Calculated properties

- bare (110)-oriented molybdenum surface, intact adsorbed AlMeCl2, 0.89 nm⁻² coverage: r2SCAN on r2SCAN+rVV10 geometries (remark: at best metastable, as a reacted form is lower) work function with the adsorbate 4.57 eV
- bare (111)-oriented copper surface, adsorbed product of the step NH2* → NH* + H* (earlier: NH2 is adsorbed alone), 1.14 nm⁻² coverage: r2SCAN on r2SCAN+rVV10 geometries (remark: the product may have lower forms) work function with the adsorbate 4.63 eV
- (110) surface of tungsten with a 2×1 superstructure of oxygen in threefold hollows at half-monolayer coverage, reacted SiMe3Cl (split into C3H9Si (on O) and Cl (on W)), 0.88 nm⁻² coverage: r2SCAN on r2SCAN+rVV10 geometries (remark: other products may be lower) work function with the adsorbate 4.32 eV
- bare (110)-oriented tantalum surface, intact adsorbed acetic acid, 0.81 nm⁻² coverage: r2SCAN on r2SCAN+rVV10 geometries (remark: at best metastable, as a reacted form is lower) work function with the adsorbate 4.01 eV
- Ru(0001) with one hcp-bound O atom per four top-layer Ru atoms (2×2 periodicity), intact adsorbed AlMeCl2, 0.99 nm⁻² coverage: r2SCAN on r2SCAN+rVV10 geometries work function with the adsorbate 4.95 eV
- bare (111)-oriented platinum surface, reacted F2 (split into 2 × F (on Pt)), 0.94 nm⁻² coverage: r2SCAN on r2SCAN+rVV10 geometries (remark: other products may be lower) work function with the adsorbate 6.55 eV